At the PBEsol ΔSCF on r2SCAN geometries level, the F_C–Ti_Si pair in 4H-CSi (4H polytype, charge +3, on the C site with 4 Si at 1.88 to 1.90 Å and the Si site with 4 C at 1.88 to 1.89 Å, atom: Ti with 3 C at 1.96 to 2.00 Å and 1 F at 2.02 Å, part of the defect) (remark: such values missed their lab check, which had only other elements) shows a ΔEB(Ti 2p) relative to Ti_Si (q = 0) of 1.67 eV.